We ran r2SCAN+rVV10 on orthorhombic antipolar HfO₂ (space group No. 61, Pbca) containing aluminum on 9.38% and phosphorus on 9.38% of its cation sites (relaxed lattice parameters and positions (zero stress), one Hf₂₆Al₃P₃O₆₄ SQS, no configurational averaging) (remark: not checked against measurements) and found that its energy above the monoclinic phase is 165.6 meV per formula unit.
When orthorhombic antipolar ZrO₂ (space group No. 61, Pbca) containing aluminum on 12.5% and tungsten on 6.25% of its cation sites (relaxed lattice parameters and positions (zero stress), one Zr₂₆Al₄W₂O₆₄ SQS, no configurational averaging) is calculated with r²SCAN (remark: not checked against measurements), the energy above the monoclinic phase is 103.4 meV per formula unit.